DFT results

[r2SCAN] CaPd4Si2 (space group P42/mnm, no. 136): E_form = -0.77 eV/atom
[Boltzmann equation in r²SCAN+rVV10] LiSbSr (space group Pnma, no. 62): ratio of coherence conductivity κ_c to total lattice thermal conductivity κ_L at room temperature (BTE with the r2SCAN functional) = 3.19 %, max/min LTC anisotropy at room temperature (DFT-r2SCAN + BTE) = 1.61, lattice thermal conductivity along the least conductive direction at room temperature (BTE, r2SCAN) = 2.70 W/(m·K), average phonon broadening relative to mode frequency at room temperature from the BTE with the r2SCAN functional = 1.90 %, average lattice thermal conductivity at room temperature (r2SCAN+rVV10) = 3.46 W/(m·K)
[r2SCAN] Ca3Al3SbSi2O14 (space group P321): calculated band-gap energy = 4.89 eV
[r²SCAN+rVV10] Se3Sn (space group P21/m, no. 11), (10-3) surface: surface energy γ = 0.27 J/m^2